Formula, Symmetry, Case, Theory, Result
PtMnSbO₆, C2/c, Mössbauer hyperfine parameters of 121Sb, r²SCAN, δ(Sb) relative to InSb 6.72 mm/s; Sb quadrupole coupling constant -3.36 mm/s; principal component of the electric field gradient at the antimony site 7.65 ×10²¹ V/m²; η of the EFG at Sb 0.46
C₁₃H₁₃Cl₄N₂OSb, P1̄, Mössbauer hyperfine parameters of 121Sb, r2SCAN+rVV10, δ(Sb) relative to InSb -8.54 mm/s; Sb quadrupole coupling constant 5.86 mm/s; principal component of the electric field gradient at the antimony site -13.4 ×10²¹ V/m²; η of the EFG at Sb 0.20
Ba2Rh5Sb4, Fmmm, 121Sb Mössbauer spectrum, r²SCAN, δ(Sb) relative to InSb 1.32 mm/s; Sb quadrupole coupling constant 6.67 mm/s; principal component of the electric field gradient at the antimony site -15.2 ×10²¹ V/m²; η of the EFG at Sb 0.47
Sc4SnSbN2, P-6m2, 121Sb Mössbauer spectrum, r²SCAN, δ(Sb) relative to InSb -0.33 mm/s; Sb quadrupole coupling constant 12.64 mm/s; principal component of the electric field gradient at the antimony site -28.8 ×10²¹ V/m²; η of the EFG at Sb 0.00
Pd₄SrSbAs₂, P4/mmm, Mössbauer hyperfine parameters of 121Sb, r²SCAN, δ(Sb) relative to InSb 1.44 mm/s; Sb quadrupole coupling constant -3.17 mm/s; principal component of the electric field gradient at the antimony site 7.23 ×10²¹ V/m²; η of the EFG at Sb 0.00
BiSn₄Sb, Pmmm, Mössbauer hyperfine parameters of 121Sb, r2SCAN+rVV10, δ(Sb) relative to InSb -2.92 mm/s; Sb quadrupole coupling constant 0.53 mm/s
Na3Er2SbTe6, C2/m, 121Sb Mössbauer spectrum, r2SCAN+rVV10, δ(Sb) relative to InSb -7.18 mm/s; Sb quadrupole coupling constant 1.43 mm/s; principal component of the electric field gradient at the antimony site -3.26 ×10²¹ V/m²; η of the EFG at Sb 0.02
BiSb₂Se₄, Cmcm, Mössbauer hyperfine parameters of 121Sb, r2SCAN+rVV10, δ(Sb) relative to InSb -6.64 mm/s; Sb quadrupole coupling constant -2.97 mm/s; principal component of the electric field gradient at the antimony site 6.78 ×10²¹ V/m²; η of the EFG at Sb 0.59
CuNi₉Sb₂, P4/mmm, Mössbauer hyperfine parameters of 121Sb, r²SCAN, δ(Sb) relative to InSb 2.93 mm/s; Sb quadrupole coupling constant -0.72 mm/s; principal component of the electric field gradient at the antimony site 1.64 ×10²¹ V/m²; η of the EFG at Sb 0.00
Rh₆HfSb, P4/mmm, Mössbauer hyperfine parameters of 121Sb, r²SCAN, δ(Sb) relative to InSb 1.80 mm/s; Sb quadrupole coupling constant 0.02 mm/s
Ag₄Sr₂SbAs₃, P4̄m2, Mössbauer hyperfine parameters of 121Sb, r²SCAN, δ(Sb) relative to InSb -1.97 mm/s; Sb quadrupole coupling constant 11.86 mm/s; principal component of the electric field gradient at the antimony site -27.1 ×10²¹ V/m²; η of the EFG at Sb 0.00
La₂Ca₂Sb₂N, I4/mmm, Mössbauer hyperfine parameters of 121Sb, r2SCAN+rVV10, δ(Sb) relative to InSb 1.62 mm/s; Sb quadrupole coupling constant 1.02 mm/s; principal component of the electric field gradient at the antimony site -2.34 ×10²¹ V/m²; η of the EFG at Sb 0.00
Mo₅V₆Sb, Immm, Mössbauer hyperfine parameters of 121Sb, r²SCAN, δ(Sb) relative to InSb 3.28 mm/s; Sb quadrupole coupling constant -1.76 mm/s; principal component of the electric field gradient at the antimony site 4.01 ×10²¹ V/m²; η of the EFG at Sb 0.39
InK₂RbSb₂, Ibam, Mössbauer hyperfine parameters of 121Sb, r2SCAN+rVV10, δ(Sb) relative to InSb 0.42 mm/s; Sb quadrupole coupling constant 10.47 mm/s; principal component of the electric field gradient at the antimony site -23.9 ×10²¹ V/m²; η of the EFG at Sb 0.28
Cu₄SbP₁₀, R3m, Mössbauer hyperfine parameters of 121Sb, r²SCAN, δ(Sb) relative to InSb -2.47 mm/s
Bi₂SbTe, R3̄m, Mössbauer hyperfine parameters of 121Sb, r2SCAN+rVV10, δ(Sb) relative to InSb -1.39 mm/s
VSb₂F₈, C2/c, Mössbauer hyperfine parameters of 121Sb, r²SCAN, δ(Sb) relative to InSb -5.69 mm/s; Sb quadrupole coupling constant 15.84 mm/s; principal component of the electric field gradient at the antimony site -36.1 ×10²¹ V/m²; η of the EFG at Sb 0.04
Sc3SbPO, P21/m, 121Sb Mössbauer spectrum, r²SCAN, δ(Sb) relative to InSb 1.38 mm/s; Sb quadrupole coupling constant -3.63 mm/s; principal component of the electric field gradient at the antimony site 8.27 ×10²¹ V/m²; η of the EFG at Sb 0.42
La₆Sb₂Te₃Se, C2/m, Mössbauer hyperfine parameters of 121Sb, r2SCAN+rVV10, δ(Sb) relative to InSb 1.19 mm/s; Sb quadrupole coupling constant -0.55 mm/s; principal component of the electric field gradient at the antimony site 1.26 ×10²¹ V/m²; η of the EFG at Sb 0.64
TiZrSb, P4/nmm, Mössbauer hyperfine parameters of 121Sb, r²SCAN, δ(Sb) relative to InSb 2.50 mm/s; Sb quadrupole coupling constant -0.17 mm/s; principal component of the electric field gradient at the antimony site 0.39 ×10²¹ V/m²; η of the EFG at Sb 0.61
NaSbSe₂, C2/c, Mössbauer hyperfine parameters of 121Sb, r2SCAN+rVV10, δ(Sb) relative to InSb -5.29 mm/s; Sb quadrupole coupling constant 7.64 mm/s; principal component of the electric field gradient at the antimony site -17.4 ×10²¹ V/m²; η of the EFG at Sb 0.85
Ca3LaSb3, P213, 121Sb Mössbauer spectrum, r2SCAN+rVV10, δ(Sb) relative to InSb 1.36 mm/s; Sb quadrupole coupling constant -3.15 mm/s; principal component of the electric field gradient at the antimony site 7.18 ×10²¹ V/m²; η of the EFG at Sb 0.86
ZnSr₂SbS₅, Cmc2₁, Mössbauer hyperfine parameters of 121Sb, r²SCAN, δ(Sb) relative to InSb -3.95 mm/s; Sb quadrupole coupling constant 3.20 mm/s; principal component of the electric field gradient at the antimony site -7.29 ×10²¹ V/m²; η of the EFG at Sb 0.03
AuCeSb, P6₃/mmc, Mössbauer hyperfine parameters of 121Sb, r2SCAN+rVV10, δ(Sb) relative to InSb 1.22 mm/s; η of the EFG at Sb 0.00
Zn2FeSbO6, P21/m, 121Sb Mössbauer spectrum, r²SCAN, δ(Sb) relative to InSb 7.65 mm/s; Sb quadrupole coupling constant -7.65 mm/s; principal component of the electric field gradient at the antimony site 17.4 ×10²¹ V/m²; η of the EFG at Sb 0.12
Bi₂SbSe₃, P3̄m1, Mössbauer hyperfine parameters of 121Sb, r2SCAN+rVV10, δ(Sb) relative to InSb -2.85 mm/s; Sb quadrupole coupling constant 2.81 mm/s; principal component of the electric field gradient at the antimony site -6.40 ×10²¹ V/m²; η of the EFG at Sb 0.00
Rh₆BaSiSb₃, P6̄m2, Mössbauer hyperfine parameters of 121Sb, r²SCAN, δ(Sb) relative to InSb 1.25 mm/s; Sb quadrupole coupling constant -5.21 mm/s; principal component of the electric field gradient at the antimony site 11.9 ×10²¹ V/m²; η of the EFG at Sb 0.47
tetragonal Na₃SbS₄, -, Mössbauer hyperfine parameters of 121Sb, r²SCAN, δ(Sb) relative to InSb 2.72 mm/s; Sb quadrupole coupling constant -0.31 mm/s; principal component of the electric field gradient at the antimony site 0.70 ×10²¹ V/m²; η of the EFG at Sb 0.00
AlSr₆Sb₂, P6̄2m, Mössbauer hyperfine parameters of 121Sb, r2SCAN+rVV10, δ(Sb) relative to InSb 1.28 mm/s; Sb quadrupole coupling constant -2.23 mm/s; principal component of the electric field gradient at the antimony site 5.08 ×10²¹ V/m²; η of the EFG at Sb 0.00
Co₂La₅Sb, I4/mcm, Mössbauer hyperfine parameters of 121Sb, r²SCAN, δ(Sb) relative to InSb 1.41 mm/s; Sb quadrupole coupling constant 0.43 mm/s; principal component of the electric field gradient at the antimony site -0.99 ×10²¹ V/m²; η of the EFG at Sb 0.93
Sc₄SiSb, C2/c, Mössbauer hyperfine parameters of 121Sb, r²SCAN, δ(Sb) relative to InSb 1.80 mm/s; Sb quadrupole coupling constant -3.50 mm/s; principal component of the electric field gradient at the antimony site 7.97 ×10²¹ V/m²; η of the EFG at Sb 0.76
Li₄Fe₃SbP₄O₁₆, P1, Mössbauer hyperfine parameters of 121Sb, r²SCAN, δ(Sb) relative to InSb -7.13 mm/s; Sb quadrupole coupling constant 22.25 mm/s; principal component of the electric field gradient at the antimony site -50.7 ×10²¹ V/m²; η of the EFG at Sb 0.57